formula	system	functional	remark	result
NH₂/NH-terminated amorphous Si₃N₄ (4.3 NH₂/nm², 4.3 NH/nm²)	reaction N-H* + MoO2Cl2 → N-MoO2Cl* + HCl at a full inhibitor layer of pivalic acid (bound by tBuCOOH + NH2* → C5H9O2* + NH3; 3.4 per nm²), less one molecule per cell,, surface cell area 1.16 nm², p = 10 Pa	transition-state theory on HSE06-D3(BJ)//r2SCAN+rVV10	not checked against measurements; its edge-sharing tetrahedra may be unusually reactive; one patch of a glass that a learned potential made; the slab has a lower form; with estimated vibrations	Arrhenius activation energy at 400 °C, relative to the adsorbed state 1.43 eV; log10 k_fwd (k_fwd in s⁻¹, adsorbed reactant) at 400 °C 2.5; lg(k_rev/s⁻¹), T = 400 °C 11.0; lg of the reactive collision probability at the surface at 400 °C -7.8
bare W(110)	reaction MoOF4 → MoF4* + O* at a full inhibitor layer of butanethiol (bound by BuSH → C4H9* + S* + ½ H2; 2.7 per nm²), 1.48 nm² cell, gas at 10 Pa	transition-state theory on rev-vdW-DF2//r2SCAN+rVV10	not checked against measurements; an unconfirmed saddle; the inhibitors move aside, over an unknown barrier; with estimated vibrations	Arrhenius activation energy at 400 °C, relative to the adsorbed state 0.66 eV; log10 k_fwd (k_fwd in s⁻¹, adsorbed reactant) at 400 °C 8.3; lg(k_rev/s⁻¹), T = 400 °C 9.9; log₁₀ of the forward reaction rate per surface site (s⁻¹) at 400 °C, back reaction ignored 4.2
amorphous SiO2 with 4.1 OH per nm²	reaction O-H* + APTES → O-Si(OEt)2(C3H8N)* + EtOH (APTES = (3-aminopropyl)triethoxysilane), 1.45 nm² cell, gas at 10 Pa	transition-state theory on HSE06-D3(BJ)//r2SCAN+rVV10	r2SCAN+rVV10 missed its lab check on sticking probabilities; a lower path may exist; one patch of a glass that a learned potential made; the slab has a lower form; with estimated vibrations	Arrhenius activation energy at 250 °C, relative to the adsorbed state 1.25 eV; log10 k_fwd (k_fwd in s⁻¹, adsorbed reactant) at 250 °C 0.8; lg(k_rev/s⁻¹), T = 250 °C 5.4; lg of the reactive collision probability at the surface at 250 °C -4.2
model native oxide of Mo: a-MoO₃, 4.1 OH nm⁻²	reaction [C4H9S]* + MoCl5 → Cl* + [C4H9S]MoCl4 at a full inhibitor layer of butanethiol (bound by BuSH + OH* → C4H9S* + H2O; 4.1 per nm²), surface cell area 1.46 nm², p = 10 Pa	transition-state theory on r2SCAN+rVV10	not checked against measurements; a lower path may exist; from a constrained structure, not a true saddle; one patch of a glass that a learned potential made; with estimated vibrations	Arrhenius activation energy at 400 °C, relative to the adsorbed state 1.35 eV; log10(ν / s⁻¹) of the reaction out of the adsorbed state at 400 °C 12.4; log10 k_fwd (k_fwd in s⁻¹, adsorbed reactant) at 400 °C 2.2; lg of the reactive collision probability at the surface at 400 °C -9.9
bare TiN(100) surface	reaction Hf(NMe2)4 → C8H23HfN4* + H* (by C-H scission, on the surface's metal atoms; Hf(NMe2)4 = tetrakis(dimethylamido)hafnium) at a full inhibitor layer of acetic acid (bound by AcOH → C2H3O2* + ½ H2; 5.6 per nm²), surface cell area 1.78 nm², p = 10 Pa	transition-state theory on optB88-vdW//r2SCAN+rVV10	not checked against measurements; from a constrained structure, not a true saddle; its electronic state is in doubt; with estimated vibrations	Arrhenius activation energy at 250 °C, relative to the adsorbed state 2.94 eV; log10 k_fwd (k_fwd in s⁻¹, adsorbed reactant) at 250 °C -20.6
clean ruthenium (0001) surface	reaction SiMe2(NMe2)2 → C6H17N2Si* + H* (by C-H scission; SiMe2(NMe2)2 = bis(dimethylamino)dimethylsilane), surface cell area 1.01 nm², p = 10 Pa	transition-state theory on optB88-vdW//r2SCAN+rVV10	r2SCAN+rVV10 missed its lab check on sticking probabilities	Arrhenius activation energy at 250 °C, relative to the adsorbed state 0.27 eV; log10 k_fwd (k_fwd in s⁻¹, adsorbed reactant) at 250 °C 9.6; lg(k_rev/s⁻¹), T = 250 °C 4.8; lg of the reactive collision probability at the surface at 250 °C 0.0
a-Al₂O₃ slab with 7.2 surface OH per nm²	reaction [C4H10O3Si]H* + MoO2Cl2 → [C4H10O3Si]MoO2Cl* + HCl at a full inhibitor layer of butyltrihydroxysilane (bound by Si(nBu)(OH)3 + OH* → SiC4H11O3* + H2O; 3.6 per nm²), surface cell area 1.11 nm², p = 10 Pa	transition-state theory on ωB97M-V//r2SCAN+rVV10	not checked against measurements; an unconfirmed saddle; one patch of a glass that a learned potential made; the slab has a lower form; with estimated vibrations	Arrhenius activation energy at 400 °C, relative to the adsorbed state 0.93 eV; log10 k_fwd (k_fwd in s⁻¹, adsorbed reactant) at 400 °C 6.3; lg of the reactive collision probability at the surface at 400 °C -4.1
clean copper (111) surface	reaction Hf(NMe2)4 → C8H23HfN4* + H* (by C-H scission; Hf(NMe2)4 = tetrakis(dimethylamido)hafnium) at a full inhibitor layer of iodoethane (bound by EtI → C2H5* + I*; 2.7 per nm²), less one molecule per cell,, surface cell area 1.48 nm², p = 10 Pa	transition-state theory on rev-vdW-DF2//r2SCAN+rVV10	not checked against measurements; an unconfirmed saddle; with estimated vibrations	Arrhenius activation energy at 250 °C, relative to the adsorbed state 0.71 eV; log10 k_fwd (k_fwd in s⁻¹, adsorbed reactant) at 250 °C 3.0; lg(k_rev/s⁻¹), T = 250 °C 12.0; lg of the reactive collision probability at the surface at 250 °C -8.4
a-HfO₂ slab with 6.7 surface OH per nm²	reaction O-H* + Hf(NMe2)4 → O-Hf(NMe2)3* + HNMe2 (Hf(NMe2)4 = tetrakis(dimethylamido)hafnium) at a full inhibitor layer of (diethylamino)trimethylsilane (bound by SiMe3(NEt2) + H* → SiC3H9* + C4H11N; 2.5 per nm²), less one molecule per cell,, surface cell area 1.19 nm², p = 10 Pa	transition-state theory on HSE06-D3(BJ)//r2SCAN+rVV10	not checked against measurements; from a constrained structure, not a true saddle; one patch of a glass that a learned potential made; the top may be a constrained point on the way into the layer; with estimated vibrations	Arrhenius activation energy at 250 °C, relative to the adsorbed state 0.26 eV; log10 k_fwd (k_fwd in s⁻¹, adsorbed reactant) at 250 °C 9.6; lg(k_rev/s⁻¹), T = 250 °C 12.8; lg of the reactive collision probability at the surface at 250 °C 0.0
clean molybdenum (110) surface	reaction MoO2Cl2 → MoO2Cl2* (between the inhibitors) at a full inhibitor layer of trimethoxy(propyl)silane (bound by Si(nPr)(OMe)3 → SiC5H13O2* + CH2O* + ½ H2; 2.0 per nm²), surface cell area 1.54 nm², p = 10 Pa	transition-state theory on r2SCAN+rVV10	not checked against measurements; from a constrained structure, not a true saddle; the adsorbed precursor is ionized, so this holds only at about one per cell; the top may be a constrained point on the way into the layer; with estimated vibrations	Arrhenius activation energy at 400 °C, relative to the adsorbed state 0.07 eV; log10(ν / s⁻¹) of the reaction out of the adsorbed state at 400 °C 11.8; log10 k_fwd (k_fwd in s⁻¹, adsorbed reactant) at 400 °C 11.3